Simulation summary

We ran transition-state theory on r2SCAN+rVV10 on the reaction O-H* + HfCl4 → O-HfCl3* + HCl on α-cristobalite SiO2(101) with 4.9 Q³ silanols per nm² (1.63 nm² surface unit cell, gas-phase pressure of 10 Pa) (remark: not checked against measurements) and found that its Ea for desorption of the gaseous product (Arrhenius, 250 °C) is 0.28 eV, its log10 of the product desorption prefactor in s⁻¹ (250 °C) is 15.6 and its log10 of the desorption rate constant of the gaseous product in s⁻¹ at 250 °C is 12.9.